Simulation summary

Compound; Case; Theory; Remark; Result
a-Ga2O3; "O atom (neighbours Ga at 1.85 Å (which has 4 O), Ga at 1.97 Å (5 O), Ga at 1.99 Å (5 O); 1.47 Å from the defect) at an O vacancy (charge +1; the missing O was bonded to 3 Ga; nearest metals Ga at 1.7 Å, Ga at 2.1 Å, Ga at 2.4 Å, Ga at 3.2 Å and Ga at 3.4 Å)"; DFT-r2SCAN; "a learned potential made the glass; this form is never the stable one in HSE06"; "s-orbital spin population in the atom's PAW sphere 0.012 electrons; p-projected spin density integrated over the atomic PAW sphere 0.063 electrons"
amorphous Ta2O5 surface bearing 4.7 OH groups per nm²; "reaction Hacac → acac* + H* (by O-H scission; Hacac = acetylacetone (enol)), A = 1.27 nm² per cell"; ωB97M-V//r2SCAN+rVV10; "r2SCAN+rVV10 missed its lab check on barriers; one patch of a glass that a learned potential made; the slab has a lower form"; "ETS − EIS, with the adsorbed state as initial state (IS) 0.33 eV; transition-state energy relative to the separated reactants -1.11 eV"
(0001) surface of β-Si3N4 bearing 6.0 NH2 and 6.0 NH per square nanometer; "band of the Si-N stretch of NH2 bonded to Si (mixed with the motion of the slab's own bonds; 2 modes per cell) at the reacting site before the step N-H* + SiMe2(NMe2)2 → N-SiMe2(NMe2)* + HNMe2, in-plane cell area of 1.5 nm²"; r2SCAN+rVV10; not checked against measurements; out-of-plane IR intensity per cell 45 km/mol
tetragonal ZrO2 (P42/nmc) in which lanthanum takes 12.5% of the metal sites by successively filling neighboring metal planes normal to the polar phase's c axis and is compensated by vacancies at 3.12% of the oxygen positions; Zr28La4O62 supercell, cell shape and volume relaxed to zero stress; DFT-PBEsol; "not checked against measurements; the tetragonal cell is distorted, and is tetragonal only on average"; one third of the trace of the optical dielectric tensor 5.44
reaction of the SiGe model cluster Si(GeH3)(OH)2-GeH3 with HF2⁻ and NH4⁺ in water that breaks the Si–Ge bond; microsolvated by 3 additional H2O, c(preassociated etchant) = 1 mol/L, associative path; ωB97M-V/SMD//B3LYP-D4; this method missed its lab check; Gibbs free energy change from the separated reactants to the product complex at 25 °C -88.1 kJ mol⁻¹
Heusler YPd2In; relaxed using the r2SCAN functional; HSE06 + Boltzmann transport with a constant relaxation time; "the same calculation in r2SCAN missed its lab check on Hall coefficients for a constant mean free path; the lattice has imaginary phonons at 295 K in one or more functionals; the mean Hall coefficient's sign depends on the scattering that is assumed"; ordinary Hall coefficient for ωcτ ≪ 1 at 295 K (RH < 0 for electrons) -0.060 ×10⁻¹⁰ m³/C
ZrSiO4 (amorphous); reaction Si-O + H2O → Si-OH + H-O of one molecule with one Si-O bond, for cleavage of one typical Si–O bond of length 1.67 Å, Si center bound to 4 O, departing O bound to 1 Si and 2 Zr, angles at O of 126° and 129° to the bond; PBE0-D3(BJ) on r2SCAN+rVV10 geometries; "not checked against measurements; a learned potential made the glass; other bonds change too; the search is unsure in glasses with a metal"; initial-state energy (molecule next to the bond) referenced to the free gas and the bare glass -1.12 eV
methylated amorphous SiO2 (a model of SiOCH), with 2.8 Si-CH3 and 1.4 OH per nm²; "reaction O-[C3H9Si]* + SiH2(NEt2)2 → O-SiH2(NEt2)* + [C3H9Si]NEt2 (SiH2(NEt2)2 = bis(diethylamino)silane) at a full inhibitor layer of (dimethylamino)trimethylsilane (bound by SiMe3(NMe2) + H* → SiC3H9* + C2H7N; 0.7 per nm²), 1.45 nm² cell"; r2SCAN+rVV10; "not checked against measurements; one patch of a glass that a learned potential made; the slab may have a lower form"; "energy of the adsorbed products relative to the separated reactants -0.52 eV; ΔEr for non-interacting reactants going to non-interacting products 0.06 eV"
m-hafnium oxide; In_Hf–V_O pair, 3-coordinate O site, mean O–Hf bond length 2.08 Å, spin-only moments 0 μB (charge +1) and 1 μB (charge 0); DD-r2SCAN; one charge is never the lowest (negative U); "donor level (+/0) above Ev 4.23 eV; donor level (+/0) below Ec 2.35 eV"
ZrO2:Ga (Pca2₁, 6.25% cation-site substitution, 1.56% of O sites vacant for charge balance); zero stress, single Zr30Ga2O63 SQS cell, homogeneous polarization switching with polar and spacer layers interchanged; HSE06 on r2SCAN+rVV10 geometries; not checked against measurements; ΔEsw (switching barrier) 27.4 meV per formula unit
O at the asymmetric 77° grain boundary (9 -5 -4 -3)/(-3 8 -5 -7) in hcp Ru; lowest arrangement found, 8.69 solute atoms per nm²; PBEsol + Landauer transport; "the same calculation in r2SCAN missed its lab check on pure metals' clean boundaries; the solute changed the boundary's structure; a lower structure may exist"; "ΔγGB (specific resistance change from the clean GB) 0.286 fΩ m²; specific resistance 0.992 fΩ m²; average probability that an electron coming from the (9 -5 -4 -3) grain is reflected 59.6 %; average probability that an electron coming from the (-3 8 -5 -7) grain is reflected 62.6 %; area-normalised Landauer conductance, G/A 0.6162 ×10¹⁵ S/m²"
bixbyite indium oxide; N_O center, charge 0, spin 1/2, about C1 symmetry, nucleus: O with 4 In at 2.17 to 2.21 Å, 2.84 Å from the atom with the most spin; DD-PBE0 on HSE06 geometries; -; "isotropic part of the ¹⁷O hyperfine tensor -10.2 MHz; axial component of the ¹⁷O hyperfine tensor, (A∥ − A_iso)/2 -6.44 MHz; ¹⁷O quadrupolar coupling constant CQ 0.94 MHz; atomic spin population (Voronoi partitioning) 0.035 electrons"
gaseous MnI(CO)2; name: dicarbonyliodomanganese; ωB97M-V without VV10//ωB97X-D3(BJ); -; dipole moment μ 4.26 D
amorphous indium gallium zinc oxide with an atomic ratio of In:Ga:Zn = 3:1:2; "In atom (neighbours O at 2.11, 2.14, 2.15, 2.18 and 2.20 Å; nearest metal In at 3.13 Å; 2.02 Å from the defect) at an O vacancy (charge +1; the missing O was bonded to 3 In; nearest metals In at 2.0 Å, In at 2.0 Å, In at 2.2 Å, Ga at 3.5 Å and Zn at 3.7 Å)"; LAK on r2SCAN geometries; "a learned potential made the glass; this form is never the stable one in HSE06"; "s-orbital spin population in the atom's PAW sphere 0.026 electrons; p-projected spin density integrated over the atomic PAW sphere 0.027 electrons; nd↑ − nd↓ in the atom's PAW sphere 0.010 electrons"
CO adsorbed on CO-covered Rh(111) (initial coverage 4.0 per nm²); in-plane cell area 1.01 nm²; rev-vdW-DF2; -; "shortest adsorbate-to-substrate C–Rh bond distance 2.11 Å; r(C–O) within the adsorbate 1.18 Å"
Ir(111) with a terrace F coverage of 1.0 nm⁻²; etch step *IrF5 + *F → IrF6(g) (the Ir is an adatom, and takes F from the terrace), surface area of 1.02 nm² per cell; RPBE//r2SCAN+rVV10; "not checked against measurements; the open-shell product is less sure"; "ΔE to the separated products 1.06 eV; ΔE_des of the volatile product from its most stable adsorbed configuration located 1.03 eV"